Simulation summary

## α-quartz SiO2, carbon–carbon complex (C_O–C_O), charge -1, C1 symmetry, local vibrational mode: the highest of 2, shared by the defect's C and C, in a phonon gap
PBEsol at r²SCAN's lattice results
remark: its lab check passed, but had no case like this
harmonic vibrational wavenumber: 1005 cm^-1

## gaseous SnFCl⁻, doublet, anion of: chlorofluorotin
ωB97X-D3(BJ) results
harmonic wavenumber of normal mode 1 of 3 in order of increasing frequency: 133 cm^-1
harmonic wavenumber of normal mode 2 of 3 in order of increasing frequency: 271 cm^-1
harmonic wavenumber of normal mode 3 of 3 in order of increasing frequency: 484 cm^-1

## O1 Zn1, nitrogen-for-oxygen substitution, charge -1, C3v symmetry, local vibrational mode: the highest of 3, 2-fold degenerate
HSE06 at r²SCAN's lattice results
remark: its lab check passed, but had no case like this
harmonic vibrational wavenumber: 658 cm^-1

## Si(100)-(2×1):H with one H bonded to each Si of every dimer, band of the rock of CH3 bonded to Si (mixed with the antisymmetric Si-C stretch of CH3 bonded to Si; the 3rd highest in wavenumber of 3 such; 3 modes per cell) at the reacting site after the step Si-H* + SiMe3Cl → Si-SiMe3* + HCl, 1.2 nm² cell
r²SCAN+rVV10 results
remark: the product may have lower forms
harmonic band position averaged over modes with intensities as weights: 687 cm^-1
harmonic frequency of the deuterated isotopologue (D replacing H): 537 cm^-1

## β-Si3N4, hafnium–magnesium complex (Hf_Si–Mg_Si), charge -1, C1 but nearly Cs symmetry, local vibrational mode: the highest of 2, mostly of atoms other than the defect's Mg
r²SCAN results
harmonic vibrational wavenumber: 1219 cm^-1

## beta-Ga2O3 in #12, hafnium–hydrogen complex (Hf_Ga–H_i), charge 0, at a 6-fold site of Ga, Cs symmetry, local vibrational mode: the highest of 3
HSE06 at r²SCAN's lattice results
ω_harm (80-site cell, 1 k-point): 1525 cm^-1

## Ga1 In1 O4 Zn1 in #10, nitrogen–nitrogen complex (N_O–N_O), Ga and Zn ordered in rows, charge -1, C1 symmetry, local vibrational mode: the highest of 2
PBEsol at r²SCAN's lattice results
remark: its lab check passed, but had no case like this
harmonic vibrational wavenumber: 708 cm^-1

## monoclinic HfO2, silicon–silicon complex (Si_Hf–Si_Hf), charge -2, C1 symmetry, local vibrational mode: the highest of 2, mainly a stretch of O-Si
PBEsol at r²SCAN's lattice results
remark: its lab check passed, but had no case like this
harmonic vibrational wavenumber: 871 cm^-1

## bare Mo(110), band of the in-plane vibration of H bonded to three Mo (the lower in wavenumber of 2 such; one mode per cell) at the reacting site before the step F* + H* → HF (earlier: HF dissociates at a bond to H), 1.1 nm² cell
r²SCAN+rVV10 results
remark: such values missed their lab check in r2SCAN+rVV10
ω_harm: 794 cm^-1
harmonic frequency of the deuterated isotopologue (D replacing H): 562 cm^-1

## AlN(10-10) with all Al on-top sites singly occupied by NH2 and all N on-top sites by H, band of the symmetric N-H stretch of weakly hydrogen-bonded NH2 bonded to Al (6 modes per cell) at the reacting site before the step N-H* + HfCl4 → N-HfCl3* + HCl, 0.9 nm² cell
HSE06-D3(BJ) results
harmonic band position averaged over modes with intensities as weights: 3491 cm^-1

## m-ZrO2, carbon–hydrogen complex (C_O–H_i), charge +3, at a 3-fold site of O, C1 symmetry, local vibrational mode: the 2nd highest of 5, a bend or wag of H across its bond to C
r²SCAN results
harmonic vibrational wavenumber: 1432 cm^-1
harmonic frequency with the defect's H replaced by D: 1061 cm^-1
vibrational frequency in the harmonic approximation with the defect's C labelled as ¹³C rather than ¹²C: 1430 cm^-1
harmonic frequency ω with an O atom 1.44 Å away from the defect's C labeled as ¹⁸O instead of ¹⁶O: 1430 cm^-1

## gaseous CH2Cl, name: chloromethyl radical
ωB97X-D3(BJ) results
harmonic wavenumber of normal mode 1 of 6 in order of increasing frequency: 231 cm^-1
harmonic wavenumber of normal mode 2 of 6 in order of increasing frequency: 872 cm^-1
harmonic wavenumber of normal mode 3 of 6 in order of increasing frequency: 1006 cm^-1
harmonic wavenumber of normal mode 4 of 6 in order of increasing frequency: 1430 cm^-1
harmonic wavenumber of normal mode 5 of 6 in order of increasing frequency: 3198 cm^-1
harmonic wavenumber of normal mode 6 of 6 in order of increasing frequency: 3344 cm^-1

## bixbyite In2O3, gallium–oxygen complex (Ga_In–O_i), charge +2, C1 symmetry, local vibrational mode: the highest of 2
r²SCAN results
remark: its lab check passed, but had no case like this
harmonic vibrational wavenumber: 905 cm^-1
harmonic frequency ω with the defect oxygen atom labeled as ¹⁸O instead of ¹⁶O: 878 cm^-1

## zinc-blende SiGe in F-43m, interstitial H next to interstitial H, an ordered alloy, charge 0, C2v symmetry, local vibrational mode: the 3rd highest of 4, mainly a rattling of the whole H2 molecule
HSE06 at r²SCAN's lattice results
ω_harm (64-site cell, 1 k-point): 743 cm^-1

## dimerized Ge(100)-(2×1) slab with one Ge–OH and one Ge–H bond per dimer (all Ge–OH on the same side of the row), band of the bend of OH bonded to Ge (mixed with the rock of CH3 bonded to C; the higher in wavenumber of 2 such; one mode per cell) at the reacting site after the step O-H* + Hf(NEtMe)4 → O-Hf(NEtMe)3* + HNEtMe, 1.3 nm² cell
rev-vdW-DF2 results
remark: the product may have lower forms
ω_harm: 1060 cm^-1

## gaseous Cd(OH)⁻, singlet, anion of: hydroxocadmium
ωB97X-D3(BJ) results
harmonic wavenumber of normal mode 1 of 3 in order of increasing frequency: 344 cm^-1
harmonic wavenumber of normal mode 2 of 3 in order of increasing frequency: 460 cm^-1
harmonic wavenumber of normal mode 3 of 3 in order of increasing frequency: 3842 cm^-1

## (0001) surface of GaN with three quarters of the outermost gallium atoms bonded to NH2 and the remainder to NH3, band of the rock of NH2 bonded to Ga (mixed with the wag of NH2 bonded to Ga; the 2nd highest in wavenumber of 3 such; 4 modes per cell), 1.0 nm² cell
r²SCAN+rVV10 results
remark: the slab has an unscreened polarization field
harmonic band position averaged over modes with intensities as weights: 824 cm^-1
harmonic frequency of the deuterated isotopologue (D replacing H): 611 cm^-1

## bixbyite Y2O3, interstitial hydrogen, charge +1, C1 symmetry, local vibrational mode: the 2nd highest of 3, a bend or wag of H across its bond to O
PBEsol at r²SCAN's lattice results
harmonic vibrational wavenumber: 1033 cm^-1

## α-Al2O3 in #167, carbon-for-aluminum substitution, charge 0, C3 symmetry, local vibrational mode: the only one, 2-fold degenerate
HSE06 at r²SCAN's lattice results
remark: its lab check passed, but had no case like this
harmonic vibrational wavenumber: 1120 cm^-1

## gaseous NH2I, name: iodoamine
ωB97X-D3(BJ) results
harmonic wavenumber of normal mode 1 of 6 in order of increasing frequency: 586 cm^-1
harmonic wavenumber of normal mode 2 of 6 in order of increasing frequency: 936 cm^-1
harmonic wavenumber of normal mode 3 of 6 in order of increasing frequency: 1066 cm^-1
harmonic wavenumber of normal mode 4 of 6 in order of increasing frequency: 1594 cm^-1
harmonic wavenumber of normal mode 5 of 6 in order of increasing frequency: 3514 cm^-1
harmonic wavenumber of normal mode 6 of 6 in order of increasing frequency: 3605 cm^-1

## gaseous BCl(OH), name: chloro(hydroxo)boron
ωB97X-D3(BJ) results
harmonic wavenumber of normal mode 1 of 6 in order of increasing frequency: 378 cm^-1
harmonic wavenumber of normal mode 2 of 6 in order of increasing frequency: 530 cm^-1
harmonic wavenumber of normal mode 3 of 6 in order of increasing frequency: 745 cm^-1
harmonic wavenumber of normal mode 4 of 6 in order of increasing frequency: 1045 cm^-1
harmonic wavenumber of normal mode 5 of 6 in order of increasing frequency: 1365 cm^-1
harmonic wavenumber of normal mode 6 of 6 in order of increasing frequency: 3884 cm^-1

## gaseous SO2Cl⁻, singlet, anion of: chlorodioxosulfur
ωB97X-D3(BJ) results
harmonic wavenumber of normal mode 1 of 6 in order of increasing frequency: 180 cm^-1
harmonic wavenumber of normal mode 2 of 6 in order of increasing frequency: 208 cm^-1
harmonic wavenumber of normal mode 3 of 6 in order of increasing frequency: 378 cm^-1
harmonic wavenumber of normal mode 4 of 6 in order of increasing frequency: 549 cm^-1
harmonic wavenumber of normal mode 5 of 6 in order of increasing frequency: 1172 cm^-1
harmonic wavenumber of normal mode 6 of 6 in order of increasing frequency: 1315 cm^-1

## 2H-WSe2 in P63/mmc, N on Se's site next to Nb on W's site, 2H polytype, at the measured lattice, charge 0, Cs symmetry, local vibrational mode: the 3rd highest of 3
r²SCAN results
harmonic vibrational wavenumber: 560 cm^-1
harmonic vibrational frequency with the defect's ¹⁴N replaced by ¹⁵N: 542 cm^-1

## 4H-SiC(0001), with one H on each top Si atom, band of the bend of SiH bonded to three C (6 modes per cell) at the reacting site after the step Si-H* + SiMe3(NMe2) → Si-SiMe3* + HNMe2, 1.0 nm² cell
GGA-PBEsol results
remark: the product may have lower forms; less sure, as it couples to atoms that were held
harmonic band position averaged over modes with intensities as weights: 741 cm^-1